Computed values

* Al-for-Cu substitution at the (211) twin boundary in θ-CuAl2, 1 antisite/0.74 nm²: RPBE (remark: not checked against measurements) E_seg at the most stable segregation site, relative to a substitutional site in bulk CuAl2 (negative if bound) -0.31 eV